Simulation summary

Crystal, Space group, Case, Method, Remark, Result
ZnIn5, Cmmm, -, PBEsol, -, volume 24 Å³/atom
V2Se3, "R-3c, No. 167", -, r2SCAN+SOC, -, density of states within about 0.2 eV of the Fermi level 0.829 states/eV per atom
Bi2Ag2CsRb3, "Pm, No. 6", -, PET-OMat-S (machine-learned potential), -, bulk modulus 12 GPa
CuSrF4, "I4/mcm, No. 140", -, PBEsol, -, net moment 0.2 μB/atom
CuCeO3, "R-3c, No. 167", -, MS-B86bl, doubtful: it includes the strain energy of another functional's geometry, energy of formation -2.0 eV/atom
Pd9MnW2, "P4/mmm, No. 123", -, PBEsol, -, lowest optical phonon at the zone centre (negative if imaginary) 68.61 cm⁻¹
ZrKCl3, "P63/mmc, No. 194", -, SCAN, doubtful, density of states within about 0.2 eV of the Fermi level 0.397 states/eV per atom
Pt2La3CaSi2, "P1, No. 1", -, r2SCAN, -, density of states within about 0.4 eV of the Fermi level 0.694 states/eV per atom
PbZn2Pd8, "C2/m, No. 12", -, r2SCAN, -, mean distance from the Pb site to its 12 nearest neighbours 2.868 Å
Al2Tl2Li4Se3S5, "P1, No. 1", -, AM05, -, theoretical smallest direct gap 1.851 eV
ErSc2Ga4, I4/mmm, -, MACE-MPA-0 (machine-learned potential), without LO-TO splitting, top optical phonon 237 cm-1
USbBi, P4/nmm, -, PBEsol, -, density of states within about 0.4 eV of the Fermi level 2.249 states/eV per atom; largest spin moment on one atom 1.970 μB
ordered Mg0.5Zn0.5O, "I-42d, No. 122", +0.75% biaxial strain in the (001) plane, LAK, -, mean electron mass 0.31 m_e
VAg3, I4/mmm, -, r2SCAN, not the ground state; doubtful, density of states within about 0.2 eV of the Fermi level 0.751 states/eV per atom; mean Fermi velocity 3.113 10⁵ m/s; spin polarisation near the Fermi level 45.85 %
La2ScTe, R-3m, -, SevenNet-l3i5 (machine-learned potential), -, energy of formation -0.6 eV/atom
HfNbInC, P-3m1, -, HSE06, -, volume 17 Å³/atom